Calculations on Ni₄Sn in Imma, orthorhombic with r2SCAN meta-GGA yield an average Bader volume per Ni atom of 11.5 Å^3 and an average Bader volume per Sn atom of 15.2 Å^3.

Calculations on SrCuAgSb2 in I-4m2 with r²SCAN+rVV10 yield an average Bader volume per Sr atom of 20.5 Å^3, an average Bader volume per Cu atom of 17.3 Å^3, an average Bader volume per Ag atom of 21.7 Å^3 and an average Bader volume per Sb atom of 31.5 Å^3.

With r²SCAN+U, we obtain for K2CoSi3O8 in P1 an average Bader volume per K atom of 20.6 Å^3, an average Bader volume per Co atom of 11.8 Å^3, an average Bader volume per Si atom of 2.8 Å^3 and an average Bader volume per O atom of 17.4 Å^3.

Calculations on SrScZn4 in P6/mmm with r2SCAN meta-GGA yield an average Bader volume per Sr atom of 21.4 Å^3, an average Bader volume per Sc atom of 11.9 Å^3 and an average Bader volume per Zn atom of 22.9 Å^3.

Calculations on SrMg₅Sb₄ in P3̄m1, trigonal with r²SCAN+rVV10 yield an average Bader volume per Sr atom of 20.7 Å^3, an average Bader volume per Mg atom of 7.6 Å^3 and an average Bader volume per Sb atom of 55.2 Å^3.

With r2SCAN meta-GGA, we obtain for Ca₂Pd₄Sn₃Sb in P4̄m2, tetragonal an average Bader volume per Ca atom of 15.3 Å^3, an average Bader volume per Pd atom of 24.0 Å^3, an average Bader volume per Sn atom of 24.1 Å^3 and an average Bader volume per Sb atom of 26.4 Å^3.

With r2SCAN meta-GGA, we obtain for CaF2 in Fm-3m an average Bader volume per Ca atom of 11.3 Å^3 and an average Bader volume per F atom of 14.5 Å^3.

With r2SCAN meta-GGA, we obtain for kesterite Ag₂ZnGeS₄ an average Bader volume per Ag atom of 21.8 Å^3, an average Bader volume per Zn atom of 13.2 Å^3, an average Bader volume per Ge atom of 13.0 Å^3 and an average Bader volume per S atom of 25.5 Å^3.

Calculations on LaPoF in P63/mmc with r2SCAN meta-GGA yield an average Bader volume per La atom of 21.3 Å^3, an average Bader volume per Po atom of 42.2 Å^3 and an average Bader volume per F atom of 12.9 Å^3.

With r²SCAN+rVV10, we obtain for Ac₂NI₂Cl in Ibam, orthorhombic an average Bader volume per Ac atom of 25.2 Å^3, an average Bader volume per N atom of 17.0 Å^3, an average Bader volume per I atom of 44.8 Å^3 and an average Bader volume per Cl atom of 25.3 Å^3.

Calculations on ordered Rb₀.₅Li₃.₅SiO₄ in C2/m, monoclinic with r2SCAN meta-GGA yield an average Bader volume per Rb atom of 22.2 Å^3, an average Bader volume per Li atom of 3.1 Å^3, an average Bader volume per Si atom of 2.8 Å^3 and an average Bader volume per O atom of 17.7 Å^3.

Calculations on KAl₂O₂(PO₄) in C2/c, monoclinic with r2SCAN meta-GGA yield an average Bader volume per K atom of 18.4 Å^3, an average Bader volume per Al atom of 3.4 Å^3, an average Bader volume per P atom of 2.7 Å^3 and an average Bader volume per O atom of 16.1 Å^3.